DFT results

Al [Fm-3m], I migration by the interstitial mechanism, at rest I takes a site of Al and pushes that atom out
functional: RPBE + harmonic transition-state theory on rescaled r²SCAN geometries and vibrations
remark: not checked against measurements; the small cell strains the interstitial, raising its energy; the small cell strains the saddle, raising its energy; one saddle of the network is mostly a move of host atoms, with an assumed prefactor; a lower path may have been missed; most of the impurity would be trapped at vacancies, so a measured diffusivity would be lower; reaching this path from the most stable site may cost more
log10 of the diffusivity in m²/s (100 °C): -19.4
log10 of the diffusivity in m²/s (400 °C): -14.4
log10 of the diffusivity in m²/s (800 °C): -12.1
activation energy of diffusion (Arrhenius slope at 400 °C): 0.83 eV
log10 of the diffusion prefactor D0 in m²/s (400 °C): -8.2

hexagonal pentatitanium trisilicide [P6_3/mcm], Br hopping between interstitial positions, along the slowest direction, in the (001) plane
functional: PBEsol + harmonic transition-state theory on rescaled r²SCAN geometries and vibrations
remark: not checked against measurements; one saddle of the network is mostly a move of host atoms, with an assumed prefactor
log10 of the diffusivity in m²/s (100 °C): -92.9
log10 of the diffusivity in m²/s (400 °C): -53.8
log10 of the diffusivity in m²/s (800 °C): -35.6
activation energy of diffusion (Arrhenius slope at 400 °C): 6.51 eV
log10 of the diffusion prefactor D0 in m²/s (400 °C): -5.1

hexagonal tantalum disilicide [P6_222], N hopping between interstitial positions, fast-diffusion direction, parallel to the (001) plane
functional: RPBE + harmonic transition-state theory on rescaled r²SCAN geometries and vibrations
remark: not checked against measurements; a lower path may have been missed
log10 of the diffusivity in m²/s (100 °C): -16.2
log10 of the diffusivity in m²/s (400 °C): -11.9
log10 of the diffusivity in m²/s (800 °C): -9.9
activation energy of diffusion (Arrhenius slope at 400 °C): 0.73 eV
log10 of the diffusion prefactor D0 in m²/s (400 °C): -6.4

MoP [P-6m2], Cl migration by the interstitial mechanism, on the way Cl takes a site of P and pushes that atom out, in the fastest direction, along [001]
functional: r²SCAN + harmonic transition-state theory
remark: not checked against measurements; the small cell strains the saddle, raising its energy; one saddle of the network is mostly a move of host atoms, with an assumed prefactor; most of the impurity would be trapped at vacancies, so a measured diffusivity would be lower; reaching this path from the most stable site may cost more
log10 of the diffusivity in m²/s (100 °C): -41.5
log10 of the diffusivity in m²/s (400 °C): -25.5
log10 of the diffusivity in m²/s (800 °C): -18.0
activation energy of diffusion (Arrhenius slope at 400 °C): 2.67 eV
log10 of the diffusion prefactor D0 in m²/s (400 °C): -5.5

Hf [P63/mmc], C migration by the interstitial mechanism, in the fastest direction, nearly isotropic
functional: r²SCAN+rVV10 + harmonic transition-state theory on rescaled r²SCAN geometries and vibrations
remark: the same calculation in r2SCAN missed its lab check on diffusivities
log10 of the diffusivity in m²/s (100 °C): -44.9
log10 of the diffusivity in m²/s (400 °C): -27.3
log10 of the diffusivity in m²/s (800 °C): -19.2
activation energy of diffusion (Arrhenius slope at 400 °C): 2.92 eV
log10 of the diffusion prefactor D0 in m²/s (400 °C): -5.5

hexagonal tantalum diboride [P6/mmm], F hopping between interstitial positions, along [001], the slowest diffusion direction
functional: PBEsol + harmonic transition-state theory on rescaled r²SCAN geometries and vibrations
remark: not checked against measurements; the real crystal is probably full of vacancies, unlike this ideal one; most of the impurity would be trapped at vacancies, so a measured diffusivity would be lower
log10 of the diffusivity in m²/s (100 °C): -22.4
log10 of the diffusivity in m²/s (400 °C): -15.0
log10 of the diffusivity in m²/s (800 °C): -11.5
activation energy of diffusion (Arrhenius slope at 400 °C): 1.23 eV
log10 of the diffusion prefactor D0 in m²/s (400 °C): -5.7

cubic tungsten mononitride [Pm-3m], B hopping between interstitial positions
functional: r²SCAN + harmonic transition-state theory
remark: not checked against measurements; a lower path may have been missed
log10 of the diffusivity in m²/s (100 °C): -79.2
log10 of the diffusivity in m²/s (400 °C): -46.0
log10 of the diffusivity in m²/s (800 °C): -30.7
activation energy of diffusion (Arrhenius slope at 400 °C): 5.51 eV
log10 of the diffusion prefactor D0 in m²/s (400 °C): -4.8

hexagonal vanadium(III) nitride [P-6m2], F hopping between interstitial positions, mechanism: F kicks out N en route, along the slowest direction, essentially isotropic
functional: RPBE + harmonic transition-state theory on rescaled r²SCAN geometries and vibrations
remark: not checked against measurements; a lower path may have been missed; most of the impurity would be trapped at vacancies, so a measured diffusivity would be lower
log10 of the diffusivity in m²/s (100 °C): -53.4
log10 of the diffusivity in m²/s (400 °C): -32.1
log10 of the diffusivity in m²/s (800 °C): -22.2
activation energy of diffusion (Arrhenius slope at 400 °C): 3.55 eV
log10 of the diffusion prefactor D0 in m²/s (400 °C): -5.5

HfC [Fm-3m], B migration by the interstitial mechanism
functional: RPBE + harmonic transition-state theory on rescaled r²SCAN geometries and vibrations
remark: not checked against measurements; most of the impurity would be trapped at vacancies, so a measured diffusivity would be lower
log10 of the diffusivity in m²/s (100 °C): -15.4
log10 of the diffusivity in m²/s (400 °C): -11.6
log10 of the diffusivity in m²/s (800 °C): -9.9
activation energy of diffusion (Arrhenius slope at 400 °C): 0.63 eV
log10 of the diffusion prefactor D0 in m²/s (400 °C): -6.9

Ni2Si [Pnma], P migration by the interstitial mechanism, at rest P takes a site of Si and pushes that atom out, in the slowest direction, along [100]
functional: PBEsol + harmonic transition-state theory on rescaled r²SCAN geometries and vibrations
remark: not checked against measurements; the lowest interstitial has a host atom off its site, which may take a high barrier to reach; in the undisturbed crystal it would dissolve less, bind to vacancies more strongly and perhaps move faster; the small cell strains the saddle, raising its energy; most of the impurity would be trapped at vacancies, so a measured diffusivity would be lower; reaching this path from the most stable site may cost more
log10 of the diffusivity in m²/s (100 °C): -20.7
log10 of the diffusivity in m²/s (400 °C): -14.4
log10 of the diffusivity in m²/s (800 °C): -11.5
activation energy of diffusion (Arrhenius slope at 400 °C): 1.03 eV
log10 of the diffusion prefactor D0 in m²/s (400 °C): -6.6

tetragonal iridium(IV) oxide [P4_2/mnm], P hopping between interstitial positions, along the slowest direction, in the (001) plane
functional: r²SCAN+rVV10 + harmonic transition-state theory on rescaled r²SCAN geometries and vibrations
remark: not checked against measurements; one saddle of the network is mostly a move of host atoms, with an assumed prefactor; most of the impurity would be trapped at vacancies, so a measured diffusivity would be lower; reaching this path from the most stable site may cost more
log10 of the diffusivity in m²/s (100 °C): -45.7
log10 of the diffusivity in m²/s (400 °C): -28.1
log10 of the diffusivity in m²/s (800 °C): -19.8
activation energy of diffusion (Arrhenius slope at 400 °C): 2.94 eV
log10 of the diffusion prefactor D0 in m²/s (400 °C): -6.0

an extra Cl atom in amorphous Ru72B28, mean over cells, no tunneling
functional: PBEsol + harmonic transition-state theory on rescaled r²SCAN geometries and vibrations
remark: not checked against measurements; a most stable site has a host atom moved to another place, and a lower one may have been missed; one hop may have a higher saddle; mostly host atoms move at a saddle, so the prefactor is poor; leaves out a cell with no converged saddle; for H in metallic glasses such barriers are mostly above the measured ones; a learned potential made the glass; may be off by several orders of magnitude
log10 of the diffusivity in m²/s (25 °C): -49.7
log10 of the diffusivity in m²/s (100 °C): -41.1
log10 of the diffusivity in m²/s (400 °C): -25.9